First-principles data

CuIn2AsTe2 (I-4m2), temperature: 300 by r2SCAN -> four-phonon contribution to the total scattering rate of heat-carrying phonons at 300 K (BTE, r2SCAN) 16.2 %, r2SCAN BTE mean free path Λ_50 at 50% thermal conductivity accumulation at 300 K 118.4 nm
N3UZr2 (P-3m1), temperature: 300 by r2SCAN -> four-phonon contribution to the total scattering rate of heat-carrying phonons at 300 K (BTE, r2SCAN) 7.2 %, r2SCAN BTE mean free path Λ_50 at 50% thermal conductivity accumulation at 300 K 83.0 nm